Ba2NF (space group R-3m) by DD-r²SCANH -> computed minimum direct band gap 2.468 eV
LaBiFeAlO6 (space group R3, No. 146) by PBEsol (remark: not the ground state) -> lowest q = 0 optical phonon frequency ν_opt (minus sign if imaginary) 89.02 1/cm
ScAl3Ga2N6 (space group P3m1, No. 156) by MACE-MPA-0+D3(BJ) (machine-learned potential) (remark: without LO-TO splitting) -> highest Γ-point phonon frequency 780 1/cm
CdAs2 (space group I4122), at 3 GPa by PET-OMAD-S (machine-learned potential) (remark: without LO-TO splitting) -> highest Γ-point phonon frequency 255 1/cm